First-principles data

Calculations on a S substitutional on O (S_O) (site 2 of 8) in SiO2 (C2/m) (1-in-24 replacement) with DD-RSH-CAM yield a theoretical largest gap near EF of 9.164 eV and a theoretical ε(lowest unoccupied) − ε(highest occupied) of 9.164 eV. In experiments on undoped SiO2 (phase not stated), the band gap is 9.0 eV (300 K).